Calculated properties

Compound & Space group & Case & Method & Remark & Result \\
\hline
HfB2 & P6/mmm & AlB2-type structure, in shear on (0001) along [1-100], other stresses relaxed & r2SCAN & - & stored elastic energy under 21% shear deformation 316.4 meV/atom \\
cubic yttria & Ia$\bar{3}$ & Ca$_{\mathrm{Y}}$ center, charge 0, spin 1/2, on the Y site with 6 O at a mean 2.28 Å, about C1 symmetry, nucleus: O with 3 Y at 2.30 to 2.53 Å and 1 Ca at 2.52 Å, with the most spin & HSE06 & a lower, rearranged state exists & isotropic hyperfine parameter a for ¹⁷O -36.1 MHz; ¹⁷O dipolar hyperfine coupling T (A∥ = a$_{iso}$ + 2T) -116 MHz; ¹⁷O quadrupolar coupling constant C$_{Q}$ -14.9 MHz; EFG asymmetry (V$_{xx}$ − V$_{yy}$)/V$_{zz}$ 0.05; spin density integrated over the atom's Voronoi cell 0.796 electrons; PAW-sphere s spin population of the atom 0.010 electrons \\
SiO$_{2}$(101) (α-cristobalite, 4.9 single silanols/nm²) & - & band of the O-H stretch of OH bonded to Si (one mode per cell) at the reacting site after the step Ru(chd)(CO)3 → Ru(chd)(CO)2* + CO (chd = 1,3-cyclohexadiene), lateral cell size 1.6 nm² & rev-vdW-DF2 & the product may have lower forms & average length of the bonds undergoing the stretching vibration 0.972 angstrom \\
wurtzite AlN(0001) capacitor with shorted WSi$_{2}$(110) electrodes & - & 8 cation planes thick, tetragonal WSi2 strained to fit the film, abrupt single-domain model, polarized from bottom to top, with one N vacancy in the outermost layer at the bottom interface, one per 75 Å², neutral cell, planes counted from the interface that the polarization points away from & r²SCAN+rVV10 & not checked against measurements; an electrode reconstructed & change in band position relative to the Fermi level in cation plane 7 on introducing the defect -0.04 eV; change in band position relative to the Fermi level in cation plane 8 on introducing the defect -0.01 eV \\
Zn replacing Si near the interface of an amorphous SiO$_{2}$ layer on amorphous InGaZnO$_{4}$ & - & 0.5 Å into the amorphous SiO2 from interface 2, at a site bonded to 4 O, Fermi level at the VBM of amorphous InGaZnO4, against hcp Zn and Si & HSE06 & one site in one model; includes a wider rearrangement of the stack; a hybrid's energy for a metal is a doubtful reference; not checked against measurements & formation energy (q = 0) 7.55 eV \\
amorphous 1:2:1 indium-gallium-zinc oxide & - & O atom (neighbours Ga at 1.81 Å (which has 4 O), Zn at 2.04 Å (5 O), In at 2.11 Å (6 O)), undefected host, quenched structure no. 7, broadening width 1 eV, energies corrected to reproduce the experimental peak in ZnO & r²SCAN with half a core hole & not checked against measurements; a learned potential made the glass & oxygen K-edge photoabsorption cross section at peak 1 of 3 0.95 Mb; peak absorption cross section at the oxygen K edge (2nd peak out of 3) 0.92 Mb; O K-edge absorption cross section at the 3rd of 3 peaks 1.02 Mb \\
monoclinic hafnia & P2$_{1}$/c & Cu$_{\mathrm{i}}$–Si$_{\mathrm{Hf}}$ complex, charge +2, spin 1/2, about C1 symmetry, nucleus: O with 1 Si at 1.80 Å, 1 Cu at 1.96 Å and 2 Hf at 2.26 to 2.31 Å, 1.96 Å from the atom with the most spin & HSE06 & - & ¹⁷O HFC principal value A$_{ii}$ (lowest in magnitude) -26.6 MHz; ¹⁷O HFC principal value A$_{ii}$ (second largest in magnitude) -26.9 MHz; largest-magnitude principal value of the ¹⁷O hyperfine tensor -72.4 MHz; core correction A$_{1c}$ to the ¹⁷O Fermi-contact hyperfine coupling 11.8 MHz \\
amorphous indium-zinc oxide (1:1 In:Zn) & - & In atom (bonded to 5 O; 2.59 Å from the defect) at interstitial H (charge -1; as a hydroxyl; nearest metals Zn at 2.5 Å, Zn at 2.5 Å, In at 2.6 Å, In at 2.9 Å and In at 3.1 Å) & HSE06 on r²SCAN geometries & such values missed their lab check, which had only other elements; a learned potential made the glass; it may ionize in a larger cell; metals trap two of the electrons, and in HSE06 such forms are almost never as stable as charge +1; includes a lasting rearrangement of the glass & QCC C_Q for In-115 -230 MHz \\
Si$_{3}$Ge in the P-4m2 structure with 3.12% substitution of Ge by Bi (3.8×10²⁰ cm⁻³) & - & ordered alloy supercell, periodic charge-neutral doping, pristine r2SCAN lattice constants, SOC not included & TASK on r²SCAN geometries & the same calculation in HSE06 missed its lab check & free-carrier optical mass for light polarised along c (rigid-band host, equal electron concentration) 0.345 m0; m*$_{opt}$ ⊥ c (undoped host, rigid bands, same n) 0.496 m0 \\
a regular Si-O bond near the interface of amorphous HfO2 on amorphous SiO2 & - & 1.3 Å into the amorphous SiO2 from interface 1, total charge 0, reaction: among the atoms of Si-O + HCl, a step that breaks Cl-H and forms O-H and Si-Cl & r2SCAN & one path at one site in one model; a more direct path may be much lower; the climb out of an intermediate well exceeds this barrier; more than one step, with one saddle converged; not checked against measurements & barrier height for the reverse reaction 0.18 eV \\
initially bare monoclinic WO$_{3}$ (001) surface at a HBr coverage of 3.7 nm⁻² & - & removal of one surface atom as WO2Br2(g), lateral cell area of 1.08 nm² & HSE06//r²SCAN+rVV10 & not checked against measurements; an upper bound & E$_{rem}$, lowest value among the sites found, any ligands sourced from the surface 2.50 eV \\
disilicon dinitride oxide & Cmc2$_{1}$ & P$_{\mathrm{Si}}$–F$_{\mathrm{O}}$ complex, most stable geometry for each charge state & HSE06 & not checked against measurements & V$_{rel}$ (q = 0) 8.1 Å^3; biaxial strain coefficient of the formation energy, (001) plane, tensile strain positive, charge state q = 0 -162 meV/%; strain derivative of the defect formation energy under uniaxial tension along [100], charge state 0 -42 meV/% \\